Computed values

| crystal | space group | functional | result |
|---|---|---|---|
| cubic InRhEr₄ | F4̄3m | r²SCAN | field gradient Vzz (Rh) 10.6 ×10²¹ V/m²; field gradient's asymmetry (Rh) 0.00; field gradient Vzz (In) 11.0 ×10²¹ V/m²; field gradient's asymmetry (In) 0.00; quadrupole coupling size (In) 206 MHz; highest NQR line (In) 34.3 MHz |
| Mg5ZnIn | P4/mmm | r²SCAN | unscreened plasma energy of free electrons 7.07 eV; least unscreened plasma energy over polarisations 6.97 eV; lowest plasmon 11.22 eV; plasmonic quality −ε1/ε2 at 633 nm 1.5; sunlight absorbed by an opaque piece 19 %; daylight through a 10 nm film 19 % |